Simulation summary

crystal & space group & system & theory & remark & result \\
\hline
MnP-type PtSi & - & (010) face, 5.5 Å thick & PBE & - & surface energy 1.4 J/m2 \\
InAgTe$_{2}$ & P-42$_{1}$m & (100) face, 11.0 Å thick & PBEsol & - & electron affinity 4.7 eV \\
SiO$_{2}$ & - & film with its surfaces parallel to the (001) planes, thickness of about 9 Å, with substitution of the outermost O by Se & HSEsol & - & calculated band gap 3.5 eV \\
Ga$_{2}$NAs & P3m1 & - & PET-MAD-S 1.6 (machine-learned potential) & - & volume 17 Å³/atom \\
tetragonal LaOBiS$_{2}$ & - & isolated sheet, thickness 1 layer & PET-OMat-S+D3(BJ) (machine-learned potential) & - & cleavage energy 0.7 J/m2 \\
WMoO4 & Cmmm & - & r2SCAN & - & volume 11 Å³/atom \\
NaLiTaNbO$_{6}$ & R3 & - & PBEsol & doubtful: it includes the strain energy of another functional's geometry & energy of formation -2.6 eV/atom \\
HfSiC$_{2}$ & Cmc2$_{1}$ & neutral O interstitial (O$_{\mathrm{i}}$), +1.5% biaxial epitaxial strain on (10-10) (ordered-phase indexing), 32-atom simulation cell & PBEsol & - & largest shift of a host atom 0.392 Å \\
L10 CuPd & - & - & PBE & - & density 10.32 g/cm³; mean distance to the nearest neighbour 2.609 Å; mean distance from Pd to its 12 nearest neighbours 2.743 Å; mean distance from Cu to its 12 nearest neighbours 2.743 Å \\
VAg$_{3}$ & Pm-3m & (111) face, 4.8 Å thick & LDA & - & net moment 0.9 μB/atom \\
PbMg2IBr5 & Pm & - & PBE+D3(BJ) & - & energy of formation -1.4 eV/atom \\
BaMg$_{2}$Zn$_{2}$Si$_{3}$ & P-4m2 & neutral Si-on-Mg antisite defect (Si$_{\mathrm{Mg}}$), pure-element reservoirs, 32-atom supercell & r2SCAN & doubtful: it includes the strain energy of another functional's geometry & defect formation energy 1.0 eV \\
AgCuIn4 & I422 & - & r2SCAN & - & lattice constant a 6.834 Å; lattice constant c 5.380 Å \\
MnNi$_{3}$Al$_{2}$ & P4/mmm & substitutional Ga on the Ni site (Ga$_{\mathrm{Ni}}$) (next to 8 Al), 1 out of 12 & r2SCAN & - & lattice constant a 2.905 Å; lattice constant c 8.696 Å; mean distance from the doped site to its 8 nearest neighbours 2.599 Å; change in volume per atom 2.447 % \\
GaSb & I-4m2 & (100) face, 13.9 Å thick & PBEsol & - & density of states within about 0.2 eV of the Fermi level 0.440 states/eV per atom \\
Mg$_{3}$ZnO$_{4}$ & Pm-3m & - & HSE06 & - & calculated widest gap near the Fermi level 3.931 eV; calculated gap between filled and empty levels 3.931 eV \\